When a Zn atom (bonded to 3 O and 1 H; to 4 O without the defect; 1.88 Å from the defect) at an O vacancy holding two H (charge 0; as two H on metals; the missing O was bonded to 2 In, 1 Ga and 1 Zn; nearest metals In at 2.0 Å, Ga at 2.3 Å, In at 2.5 Å, Zn at 2.5 Å and Zn at 3.4 Å) in reduced-density amorphous InGaZnO4 (ρ = 4.75 g cm⁻³) is calculated with HSE06 on r2SCAN geometries (remark: such values missed their lab check; a learned potential made the glass), the C_Q (e²qQ/h) of ⁶⁷Zn is 31.4 MHz.